Computed values

crystal, system, theory, remark, height of the nitrogen atom over the uppermost atoms of the pristine surface [Å], minimum N–Si interatomic distance [Å], minimum N–Mo interatomic distance [Å], r(N···N) to the closest other N in the layer [Å], Bader charge on N [e]
atomic N on the Si-terminated hexagonal MoSi2(10-11) surface, "the most weakly bound atom of an adsorbed layer of 9.8 N atoms/nm² (7 per cell), with the others left on the surface, most stable site", rev-vdW-DF2, "the layer reconstructs the surface, and other reconstructions may be lower", -0.52, 1.78, 2.12, 2.52, -1.84